We ran r²SCAN on BaCu2HfS4 [I222] (-2.4% uniaxial strain along [100]) and found that its elastic strain energy is 2.933 meV per atom and its longitudinal stress in uniaxial tension (+) or compression (−) is -1.612 GPa.
We ran mBEEF on delafossite AgInO$_2$ (-2% uniaxial strain along [11-20]) and found that its elastic strain energy is 3.033 meV per atom and its longitudinal stress in uniaxial tension (+) or compression (−) is -2.821 GPa.
When monoclinic tungsten molybdenum sulfide (W$_2$MoS$_6$) [Cm, monoclinic] (-1.2% biaxial strain in the (001) plane) is calculated with PET-OMat-S+D3(BJ) (machine-learned potential), the elastic strain energy is 2.456 meV per atom and the mean in-plane stress σ$_∥$ (positive = tensile) is -1.897 GPa.
We ran optB88-vdW on tetragonal zinc tin antimonide (ZnSnSb$_2$) [I$\bar{4}$2d, tetragonal] (+1.5% biaxial strain in the (110) plane, other dimensions held) and found that its elastic strain energy is 4.262 meV per atom and its mean in-plane stress σ$_∥$ (positive = tensile) is 1.397 GPa.
When triclinic Zn$_6$S$_2$TeSe$_3$ [P1, triclinic] (-1.5% uniaxial strain along [001]) is calculated with Stillinger-Weber (force field), the elastic strain energy is 1.538 meV per atom and the longitudinal stress in uniaxial tension (+) or compression (−) is -1.421 GPa.
We ran GGA-PBEsol on orthorhombic strontium magnesium zinc fluoride (SrMgZn$_2$F$_8$) [Cmmm, orthorhombic] (+1.6% biaxial strain in the (001) plane) and found that its elastic strain energy is 2.761 meV per atom and its mean in-plane stress σ$_∥$ (positive = tensile) is 2.072 GPa.
When PbTe [P63/mmc] (-1.2% biaxial strain in the (11-20) plane) is calculated with r²SCAN, the elastic strain energy is 2.107 meV per atom and the mean in-plane stress σ$_∥$ (positive = tensile) is -0.790 GPa.
We ran GGA-PBEsol on hexagonal barium calcium arsenide (BaCaAs$_2$) [P$\bar{6}$m2, hexagonal] (+2% uniaxial strain along [1-100]) and found that its elastic strain energy is 2.108 meV per atom and its longitudinal stress in uniaxial tension (+) or compression (−) is 1.149 GPa.
We ran r²SCAN+D3(BJ) on monoclinic indium telluride (In$_2$Te$_5$) [C2/m, monoclinic] (+1.5% uniaxial strain along [010]) and found that its elastic strain energy is 1.181 meV per atom and its longitudinal stress in uniaxial tension (+) or compression (−) is 0.724 GPa.
We ran PET-OMAD-S (machine-learned potential) on trigonal Hg$_4$Zn$_2$S$_3$Se$_3$ [P3m1, trigonal] (-2.25% biaxial strain in the (0001) plane, other dimensions held) and found that its elastic strain energy is 9.964 meV per atom and its mean in-plane stress σ$_∥$ (positive = tensile) is -3.002 GPa.
We ran GGA-PBEsol on trirutile MgTa$_2$O$_6$ (+0.8% uniaxial strain along [110]) and found that its elastic strain energy is 0.797 meV per atom and its longitudinal stress in uniaxial tension (+) or compression (−) is 2.789 GPa.
When rhombohedral InAl$_4$SbAs$_4$ [R3m, rhombohedral] (-1% biaxial strain in the (11-20) plane) is calculated with GGA-PBEsol, the elastic strain energy is 2.041 meV per atom and the mean in-plane stress σ$_∥$ (positive = tensile) is -1.311 GPa.
When rhombohedral CdAl$_4$P$_4$Te [R3m, rhombohedral] (+2% uniaxial strain along [11-20]) is calculated with DFT-LDA, the elastic strain energy is 2.856 meV per atom and the longitudinal stress in uniaxial tension (+) or compression (−) is 2.018 GPa.
We ran r²SCAN on rhombohedral beryllium cadmium zinc sulfide (Be$_2$CdZn$_2$S$_5$) [R3m, rhombohedral] (+2% biaxial strain in the (11-20) plane) and found that its elastic strain energy is 7.090 meV per atom and its mean in-plane stress σ$_∥$ (positive = tensile) is 3.008 GPa.
When chalcopyrite MgSiAs2 [I-42d] (-1% biaxial strain in the (110) plane) is calculated with r²SCAN, the elastic strain energy is 1.652 meV per atom and the mean in-plane stress σ$_∥$ (positive = tensile) is -1.111 GPa.
We ran PET-OMAD-S (machine-learned potential) on monoclinic Rb$_4$HCl$_2$Br [P2/m, monoclinic] (+0.5% uniaxial strain along [100]) and found that its elastic strain energy is 0.036 meV per atom and its longitudinal stress in uniaxial tension (+) or compression (−) is 0.068 GPa.